Simulation summary

1. IrNiSi2 in Pmn21, (100) surface, 7.0 Å film: RPBE (remark: doubtful: it includes the strain energy of another functional's geometry) surface energy 1.8 J/m2
2. YRu2P2 in I4/mmm, (100) surface, 6.0 Å film: MACE-MPA-0 (machine-learned potential) surface energy 1.7 J/m2
3. Ga₃As₂Sb in #44, (0 1 0)-oriented surface, thickness t = 18.8 Å: PBE+D3(BJ) (remark: doubtful: it includes the strain energy of another functional's geometry) surface energy 0.8 J/m2
4. W2MoSi6 in C222, (001) surface, 19.9 Å film: DFT (PBEsol) (remark: doubtful: it includes the strain energy of another functional's geometry) surface energy 2.2 J/m2
5. AuCuSnBi in #156, (112̄0)-oriented surface, thickness t = 4.4 Å: DFT-LDA (remark: doubtful: it includes the strain energy of another functional's geometry) surface energy 0.8 J/m2
6. BaTa₂O₆ (barium metatantalate) in #55, (1 0 0)-oriented surface, thickness t = 9.1 Å: DFT (PBE) (remark: doubtful: it includes the strain energy of another functional's geometry) surface energy 0.7 J/m2
7. Cd₂MgSeTe₂ in #156, (112̄0)-oriented surface, thickness t = 6.8 Å: DFT (PBE) surface energy 0.3 J/m2
8. orthorhombic nickel monosilicide in #62, (1 0 0)-oriented surface, thickness t = 7.8 Å: DFT (PBE) surface energy 2.1 J/m2
9. epsilon-Ag₃Sn, (1 0 0)-oriented surface, thickness t = 7.3 Å: PBE+D3 (remark: doubtful: it includes the strain energy of another functional's geometry) surface energy 1.0 J/m2
10. Sc₄AlGaN₆ in #12, (0 1 0)-oriented surface, thickness t = 13.8 Å: r2SCAN meta-GGA surface energy 2.8 J/m2
11. ordered Sn₀.₅Si₀.₅O₂ in #65, (0 1 0)-oriented surface, thickness t = 13.0 Å: r2SCAN meta-GGA (remark: doubtful: it includes the strain energy of another functional's geometry) surface energy 1.5 J/m2
12. chalcopyrite ZnSnAs2 in I-42d, (110) surface, 8.3 Å film: r2SCAN meta-GGA surface energy 0.7 J/m2
13. Zn2SiO4 in I-42d, (110) surface, 7.5 Å film: SevenNet-0 (machine-learned potential) surface energy 0.8 J/m2
14. ordered Sb₂Se₁.₅Te₁.₅ in #2, (1 1 0)-oriented surface, thickness t = 7.0 Å: DFT (PBE) (remark: doubtful: it includes the strain energy of another functional's geometry) surface energy 0.1 J/m2
15. TaNbW₂Mo₂ in #38, (0 1 0)-oriented surface, thickness t = 6.8 Å: DFT (PBEsol) surface energy 3.2 J/m2
16. Ta₂O₅ (ditantalum pentoxide) in #65, (0 1 0)-oriented surface, thickness t = 6.6 Å: PET-OMAD-S (machine-learned potential) surface energy 0.8 J/m2
17. Nb₂CN in #166, (101̄0)-oriented surface, thickness t = 4.5 Å: DFT (PBE) (remark: doubtful: it includes the strain energy of another functional's geometry) surface energy 2.8 J/m2
18. ZnPtAs₂ in #160, (112̄0)-oriented surface, thickness t = 8.0 Å: DFT (PBEsol) surface energy 0.2 J/m2
19. β-nickel sulphide, (112̄0)-oriented surface, thickness t = 14.1 Å: DFT (PBEsol) surface energy 0.8 J/m2
20. Cr in Im-3m, (111) surface, 4.9 Å film: WC (remark: doubtful: it includes the strain energy of another functional's geometry) surface energy 3.8 J/m2; vs lab value: Cr (Im-3m): mean surface energy 2.3 J/m² (at the melting point)
21. TiPtSiGe in #26, (0 1 0)-oriented surface, thickness t = 13.1 Å: DFT (PBE) surface energy 1.4 J/m2
22. ordered Hf₀.₅Ti₀.₅Ge in #38, (0 1 0)-oriented surface, thickness t = 3.8 Å: DFT (PBE) surface energy 1.7 J/m2
23. rock-salt AgCl in Fm-3m, (001) surface, 16.8 Å film: r2SCAN meta-GGA (remark: doubtful: it includes the strain energy of another functional's geometry) surface energy 0.2 J/m2
24. Ni3Sn4 in C2/m, (110) surface, 7.8 Å film: SevenNet-l3i5 (machine-learned potential) surface energy 0.8 J/m2